First-principles data

Formula & Space group & System & Theory & Remark & Substitution energy [eV] \\
\hline
Hg₂SiTe₄ & #82 & B-for-Si substitution, 1 in 5 & MACE-MPA-0 (machine-learned potential) & - & 1.08 \\
ordered Hf₀.₅Zr₀.₅Se₀.₅Te₁.₅ & #8 & I-for-Te substitution (site 2 of 3), 1 in 18 & r2SCAN+D3(BJ)-ATM & doubtful: it includes the strain energy of another functional's geometry & -0.33 \\
InCdCsP₂ & #12 & S-for-P substitution (3-fold site), 1 in 12 & PBEsol & - & -0.77 \\
MnPd12Au3 & P4/mmm & Co substituting for Pd (site 5 of 5), 1 in 24 & PBEsol & - & 0.49 \\
LuYLa₂O₆ & #14 & Mg-for-Lu substitution, 1 in 4 & SevenNet-l3i5 (machine-learned potential) & - & 4.28 \\
PbO₂ & #62 & Au-for-Pb substitution, 1 in 8 & PBEsol & - & 3.20 \\
Pd₅Se₂ & #2 & I-for-Se substitution, 1 in 8 & optB88-vdW & doubtful: it includes the strain energy of another functional's geometry & 0.95 \\
γ′-Co₄N & - & Ir-for-Co substitution (12-fold site), 1 in 32 & r²SCAN & - & 0.24 \\